First-principles data

We ran HSE06 hybrid DFT on the SrCa3IrO6 (11-1) surface (C2, No. 5) (outermost layer Sr, subsurface CaO2, from the bulk band edges) and found that its conduction band minimum below the vacuum level is 1.93 eV. We ran HSE06 hybrid DFT on the (110) surface of MnAlCrO4 (Imma) (ending in half a plane of Mn over 2 O, from the bulk band edges) and found that its conduction band minimum below the vacuum level is 1.62 eV. When the (100) surface of RhPS (Pca21) (ending in PS over Rh, from the bulk band edges) is calculated with HSE06 hybrid DFT, the conduction band minimum below the vacuum level is 4.05 eV. We ran HSE06 hybrid DFT on the Ag2MgGaF7 weberite (110) surface (outermost layer a half-occupied layer of F, subsurface F and F, from the bulk band edges) and found that its conduction band minimum below the vacuum level is 4.11 eV. We ran HSE06 hybrid DFT on the LaMnTeO6 (001) surface (C2/c, No. 15) (outermost layer a half-occupied layer of La, subsurface O, from the bulk band edges) and found that its conduction band minimum below the vacuum level is 1.17 eV. We ran r2SCAN meta-GGA on the Ca4PdO6 (01-12) surface (R-3c, No. 167) (outermost layer a half-occupied layer of Ca, subsurface O, from the bulk band edges) and found that its conduction band minimum below the vacuum level is 0.56 eV. We ran HSE06 hybrid DFT on the PbSnTe2 (001) surface (P4/mmm, No. 123) (outermost layer PbTe, subsurface SnTe, from the bulk band edges) and found that its conduction band minimum below the vacuum level is 3.40 eV. When the SrPt2S4 (001) surface (P21/m, No. 11) (outermost layer a half-occupied layer of Sr2S2, subsurface S, from the bulk band edges) is calculated with HSE06 hybrid DFT, the conduction band minimum below the vacuum level is 2.07 eV. We ran r2SCAN meta-GGA on the YAlCO (10-10) surface (P63mc, No. 186) (outermost layer a half-occupied layer of Al2O2, subsurface YC, from the bulk band edges) and found that its conduction band minimum below the vacuum level is 2.06 eV. We ran r2SCAN meta-GGA on the (100) surface of BaCu2S2 (Pnma) (ending in Ba over S, from the bulk band edges) and found that its conduction band minimum below the vacuum level is 1.49 eV. When the TlF3 (031) surface (Pnma, No. 62) (outermost layer 0.5 F (out of 2 F), subsurface a half-occupied layer of F, 0.5 F (out of 2 F), a half-occupied layer of Tl, a half-occupied layer of Tl, 1.5 F (out of 2 F), a half-occupied layer of F, F, 1.5 F (out of 2 F) and Tl, from the bulk band edges) is calculated with HSE06 hybrid DFT, the conduction band minimum below the vacuum level is 8.33 eV. When the BaNi2(AsO4)2 (01-15) surface (R-3, No. 148) (outermost layer O, subsurface O, from the bulk band edges) is calculated with r2SCAN+U, the conduction band minimum below the vacuum level is 3.88 eV. We ran HSE06 hybrid DFT on the Ag2CdSiSe2S2 (110) surface (C2, No. 5) (outermost layer a half-occupied layer of Cd, subsurface Se, from the bulk band edges) and found that its conduction band minimum below the vacuum level is 4.20 eV. We ran HSE06 hybrid DFT on the In4Se3 (100) surface (Pnnm, No. 58) (outermost layer InSe2, subsurface InSe, from the bulk band edges) and found that its conduction band minimum below the vacuum level is 4.92 eV. We ran r2SCAN+rVV10 on a (001) slab of xilingolite (Pb3Bi2S6) (outermost layer S, subsurface Pb, from the bulk band edges) and found that its conduction band minimum below the vacuum level is 4.49 eV. We ran HSE06 hybrid DFT on the double perovskite Ca2ScSbO6 (010) surface (outermost layer 2 O, subsurface Ca, from the bulk band edges) and found that its conduction band minimum below the vacuum level is 2.08 eV.